* BaScHg2Al2 [P-3m1, no. 164]: BEEF-vdW (remark: without LO-TO splitting) highest zone-center phonon 252 cm⁻¹
* Sb2GeS [I-42d, no. 122]: r2SCAN meta-GGA (remark: without LO-TO splitting) highest zone-center phonon 186 cm⁻¹
* In2Al2N3Sb [Cm, no. 8]: r2SCAN meta-GGA (remark: without LO-TO splitting) highest zone-center phonon 698 cm⁻¹
* Zn2GaAl2 [P2/m, no. 10]: DFT (PBEsol) (remark: doubtful: it relaxed to a cell whose proportions differ from the given one's by over 8%; without LO-TO splitting) highest zone-center phonon 243 cm⁻¹
* CaMg5Se6 [C2/m], +1% biaxial strain in the (100) plane, other dimensions held: DFT (PBEsol) (remark: without LO-TO splitting) highest zone-center phonon 308 cm⁻¹
* CaCuBN [P4/nmm, no. 129]: DFT (PBEsol) (remark: without LO-TO splitting) highest zone-center phonon 1360 cm⁻¹
* ZrAgIn2 [P4/mmm, no. 123]: MACE-MPA-0 (machine-learned potential) (remark: without LO-TO splitting) highest zone-center phonon 169 cm⁻¹
* TaMo5 [Cmmm, no. 65], P = 15 GPa: DFT (PBEsol) (remark: without LO-TO splitting) highest zone-center phonon 291 cm⁻¹
* ruthenium monosilicide (RuSi) [Pnma, no. 62]: DFT (PBEsol) (remark: without LO-TO splitting) highest zone-center phonon 434 cm⁻¹
* B82-Zr2Al [P63/mmc]: HSE06 hybrid DFT (remark: without LO-TO splitting) highest zone-center phonon 306 cm⁻¹
* Bi3AlSe6 [R3m]: GFN1-xTB (tight binding) (remark: without LO-TO splitting) highest zone-center phonon 277 cm⁻¹
* Al5N2P2As [Imm2, no. 44]: DFT (PBEsol) (remark: without LO-TO splitting) highest zone-center phonon 601 cm⁻¹